{"formula": "luzonite-type Ga0.75Al0.25As", "case": "interstitial Zn atom, ordered alloy, under the most favorable growth conditions for the defect, Δμ_Zn = 0 eV relative to the elemental phase", "xc": "r2SCAN with HSE06 band edges", "remark": "a lower state may be missing; the guest may have taken a host atom's site; not checked against measurements", "formation energy (charge 0, Fermi level at VBM) [eV]": 2.32, "formation energy with the Fermi level at midgap [eV]": 2.32}
{"formula": "MgZnO2", "sg": "Pmc21", "case": "interstitial Ar, an ordered alloy, with the pure elements as reservoirs", "xc": "hybrid DFT (HSE06)", "remark": "a lower state may be missing; the guest may have taken a host atom's site; not checked against measurements", "formation energy (charge +2, Fermi level at VBM) [eV]": 2.75}
{"formula": "rhombohedral bismuth telluride", "sg": "R-3m", "case": "B substituting for Te, 6c site with 3 Bi and 2 Te contacts averaging 3.36 Å, at the point in the growth window where the defect forms most readily, element-referenced μ(B) = 0 eV and μ(Te) = -0.45 eV", "xc": "r2SCAN+rVV10 with HSE06 band edges", "remark": "an unsure finite-size correction; not checked against measurements", "formation energy (charge +5, Fermi level at VBM) [eV]": 1.81}
{"formula": "silicon carbodiimide nitride", "sg": "Aea2", "case": "Rh substituting for C, using elemental reference phases for the atomic chemical potentials", "xc": "hybrid DFT (HSE06)", "remark": "a hybrid suits this metal reservoir poorly; not checked against measurements", "formation energy (charge -3, Fermi level at VBM) [eV]": 16.96}
{"formula": "hafnium silicate", "sg": "I4_1/amd", "case": "Nb substituting for Si, using elemental reference phases for the atomic chemical potentials", "xc": "hybrid DFT (HSE06)", "remark": "an unsure finite-size correction; a hybrid suits this metal reservoir poorly; not checked against measurements", "formation energy (charge -5, Fermi level at VBM) [eV]": 35.86}
{"formula": "α-gallium oxide", "sg": "R-3c", "case": "Sr substituting for Ga, under the most favourable growth conditions for the dopant, Δμ_Sr = -5.75 eV and Δμ_Ga = -3.53 eV relative to the elemental phases", "xc": "r2SCAN with HSE06 band edges + a polaron self-interaction correction", "remark": "not converged with the cell's size; not checked against measurements", "formation energy (charge 0, Fermi level at VBM) [eV]": 4.32}
{"formula": "ordered GeSe0.75S0.25", "sg": "P-1", "case": "interstitial Ti atom, chemically ordered alloy, μ_Ti − μ_Ti(element) = 0 eV", "xc": "r2SCAN+rVV10 with HSE06 band edges", "remark": "a lower state may be missing; not checked against measurements", "formation energy (charge +4, Fermi level at VBM) [eV]": -1.70, "formation energy (charge +3, Fermi level at VBM) [eV]": -1.65, "formation energy (charge +2, Fermi level at VBM) [eV]": -1.19, "formation energy (charge +1, Fermi level at VBM) [eV]": -0.27, "formation energy (charge 0, Fermi level at VBM) [eV]": 0.56, "formation energy (charge -1, Fermi level at VBM) [eV]": 1.66}
{"formula": "ordered Hf0.5Zr0.5O2", "sg": "P2_1", "case": "Rh substituting for Hf, ordered phase of the alloy, optimal growth conditions for incorporation, chemical potentials of -0.32 eV (Rh) and -8.85 eV (Hf) relative to their elemental references", "xc": "r2SCAN with HSE06 band edges", "remark": "not converged with the cell's size; not checked against measurements", "formation energy (charge +3, Fermi level at VBM) [eV]": -0.59}
{"formula": "ordered Ga0.75Al0.25P", "sg": "P-43m", "case": "interstitial Ag atom, ordered alloy, under the most favorable growth conditions for the defect, Δμ_Ag = 0 eV relative to the elemental phase", "xc": "r2SCAN with HSE06 band edges", "remark": "a lower state may be missing; not checked against measurements", "formation energy (charge +1, Fermi level at VBM) [eV]": 1.40, "formation energy (charge -1, Fermi level at VBM) [eV]": 5.16, "formation energy with the Fermi level at midgap [eV]": 2.54}
{"formula": "rhombohedral lanthanum aluminate", "case": "Bi substituting for Al, under the most favourable growth conditions for the dopant, Δμ_Bi = 0 eV and Δμ_Al = -5.39 eV relative to the elemental phases", "xc": "r2SCAN with HSE06 band edges", "remark": "not checked against measurements", "formation energy (charge +2, Fermi level at VBM) [eV]": -1.07, "formation energy (charge +1, Fermi level at VBM) [eV]": 1.81, "formation energy (charge 0, Fermi level at VBM) [eV]": 4.70, "formation energy with the Fermi level at midgap [eV]": 4.25}
{"formula": "BN", "sg": "F-43m", "case": "interstitial Ag, with the pure elements as reservoirs", "xc": "hybrid DFT (HSE06)", "remark": "a lower state may be missing; not converged with the cell's size; not checked against measurements", "formation energy (charge +2, Fermi level at VBM) [eV]": 15.92}
{"formula": "ordered In0.25Al0.75P", "sg": "P-43m", "case": "B substituting for P, ordered phase of the alloy, optimal growth conditions for incorporation, chemical potentials of -0.25 eV (B) and -0.76 eV (P) relative to their elemental references", "xc": "r2SCAN with HSE06 band edges", "remark": "not checked against measurements", "formation energy (charge +1, Fermi level at VBM) [eV]": 3.55, "formation energy (charge 0, Fermi level at VBM) [eV]": 3.70, "formation energy (charge -1, Fermi level at VBM) [eV]": 4.41, "formation energy (charge -2, Fermi level at VBM) [eV]": 5.68, "formation energy with the Fermi level at midgap [eV]": 3.21}
{"formula": "zircon-type ZrSiO4", "case": "La substituting for Zr, under the most favourable growth conditions for the dopant, Δμ_La = -8.22 eV and Δμ_Zr = -9.04 eV relative to the elemental phases", "xc": "r2SCAN with HSE06 band edges", "remark": "not checked against measurements", "formation energy (charge +1, Fermi level at VBM) [eV]": 3.52, "formation energy (charge -1, Fermi level at VBM) [eV]": 4.27, "formation energy with the Fermi level at midgap [eV]": 1.05}
{"formula": "ordered In0.5Al0.5P", "sg": "P-4m2", "case": "Sr substituting for Al, under the most favourable growth conditions for the dopant, Δμ_Sr = -2.39 eV and Δμ_Al = -1.25 eV relative to the elemental phases", "xc": "r2SCAN with HSE06 band edges", "remark": "not converged with the cell's size; the defect may not keep this charge in a larger cell; not checked against measurements", "formation energy (charge +1, Fermi level at VBM) [eV]": 3.14}
{"formula": "ordered Mg0.5Zn0.5Se", "sg": "P-4m2", "case": "Mo substituting for Mg, ordered phase of the alloy, optimal growth conditions for incorporation, chemical potentials of 0 eV (Mo) and -1.81 eV (Mg) relative to their elemental references", "xc": "r2SCAN+rVV10 with HSE06 band edges", "remark": "an unsure finite-size correction; not checked against measurements", "formation energy (charge +4, Fermi level at VBM) [eV]": 0.59, "formation energy (charge +3, Fermi level at VBM) [eV]": 0.03}
{"formula": "rhombohedral barium titanate", "case": "Zr substituting for Ba, under the most favourable growth conditions for the dopant, Δμ_Zr = -2.19 eV and Δμ_Ba = -2.21 eV relative to the elemental phases", "xc": "r2SCAN with HSE06 band edges", "remark": "not checked against measurements", "formation energy (charge +2, Fermi level at VBM) [eV]": -5.08, "formation energy with the Fermi level at midgap [eV]": -1.12}